Computed values

At the r2SCAN level, CuInSe2 in P-4m2 shows a reflectivity R(λ = 589 nm) of 27.39 %, a 589 nm refractive index of 2.857, an imaginary refractive index (589 nm) of 0.929, a 193 nm refractive index of 1.879 and an imaginary refractive index (193 nm) of 1.674. Measurements on CuInSe2 (chalcopyrite, I-42d) find a refractive index of 2.8 (at 600 nm).